Simulation summary

Within PBEsol, NaPbSb in P6_3mc is found to have a wavenumber of the lowest-lying optical phonon at the Brillouin zone centre (negative if imaginary) of 31.98 1/cm.